| Crystal | System | Functional | Remark | Result |
|---|---|---|---|---|
| isolated system of one neutral selenium atom and one neutral thallium atom | lowest electronic state found, head-on collision, by centre-of-mass energy | scalar-relativistic Hartree-Fock | not checked against measurements | r_min at 300 eV 0.950 angstrom; r_min at 1000 eV 0.703 angstrom; r_min at 3000 eV 0.514 angstrom |
| isolated system of one neutral chromium atom and one neutral palladium atom | lowest electronic state found, head-on collision, by centre-of-mass energy | scalar-relativistic CCSD(T) | not checked against measurements; less sure, as one determinant describes the pair poorly | r_min at 1 eV 1.786 angstrom; r_min at 3 eV 1.681 angstrom; r_min at 10 eV 1.501 angstrom |
| isolated system of one neutral fluorine atom and one neutral tungsten atom | lowest electronic state found, head-on collision, by centre-of-mass energy | scalar-relativistic PBE0 | not checked against measurements | r_min at 300 eV 0.694 angstrom; r_min at 1000 eV 0.4947 angstrom; r_min at 3000 eV 0.3381 angstrom |
| isolated system of one neutral silicon atom and one neutral argon atom | lowest electronic state found, head-on collision, by centre-of-mass energy | scalar-relativistic Hartree-Fock | not checked against measurements | r_min at 1 eV 2.241 angstrom; r_min at 3 eV 1.876 angstrom; r_min at 10 eV 1.532 angstrom; r_min at 30 eV 1.252 angstrom; r_min at 100 eV 0.948 angstrom; r_min at 300 eV 0.654 angstrom |
| isolated system of one neutral krypton atom and one neutral antimony atom | lowest electronic state found, head-on collision, by centre-of-mass energy | scalar-relativistic ωB97M-V | not checked against measurements | r_min at 1 eV 2.763 angstrom; r_min at 3 eV 2.249 angstrom; r_min at 10 eV 1.859 angstrom; r_min at 30 eV 1.547 angstrom; r_min at 100 eV 1.213 angstrom; r_min at 300 eV 0.937 angstrom |
| isolated system of one neutral chromium atom and one neutral thallium atom | lowest electronic state found, head-on collision, by centre-of-mass energy | scalar-relativistic r2SCAN | not checked against measurements; lacks spin-orbit coupling, which matters here | r_min at 1 eV 2.146 angstrom; r_min at 3 eV 1.970 angstrom; r_min at 10 eV 1.718 angstrom; r_min at 30 eV 1.451 angstrom; r_min at 100 eV 1.147 angstrom |
| an isolated pair of neutral Be and Cd atoms | lowest electronic state found, head-on collision, by centre-of-mass energy | scalar-relativistic CCSD(T) | not checked against measurements; less sure, as one determinant describes the pair poorly | r_min at 1 eV 2.089 angstrom; r_min at 100 eV 0.792 angstrom |
| isolated system of one neutral boron atom and one neutral gallium atom | lowest electronic state found, head-on collision, by centre-of-mass energy | scalar-relativistic ωB97M-V | not checked against measurements | r_min at 1000 eV 0.3324 angstrom; r_min at 3000 eV 0.2029 angstrom |
| isolated system of one neutral yttrium atom and one neutral cadmium atom | lowest electronic state found, head-on collision, by centre-of-mass energy | scalar-relativistic LDA | not checked against measurements | r_min at 1000 eV 0.686 angstrom; r_min at 3000 eV 0.4834 angstrom |
| isolated system of one neutral bromine atom and one neutral lanthanum atom | lowest electronic state found, head-on collision, by centre-of-mass energy | scalar-relativistic ωB97M-V | not checked against measurements | r_min at 1000 eV 0.689 angstrom; r_min at 3000 eV 0.4856 angstrom |
| isolated system of one neutral lutetium atom and one neutral hafnium atom | lowest electronic state found, head-on collision, by centre-of-mass energy | scalar-relativistic Hartree-Fock | not checked against measurements | r_min at 300 eV 0.971 angstrom; r_min at 1000 eV 0.746 angstrom; r_min at 3000 eV 0.569 angstrom |
| isolated system of one neutral helium atom and one neutral thallium atom | lowest electronic state found, head-on collision, by centre-of-mass energy | scalar-relativistic CCSD(T) | not checked against measurements; lacks spin-orbit coupling, which matters here | r_min at 1 eV 1.911 angstrom; r_min at 3 eV 1.590 angstrom; r_min at 10 eV 1.256 angstrom; r_min at 30 eV 0.978 angstrom; r_min at 100 eV 0.700 angstrom |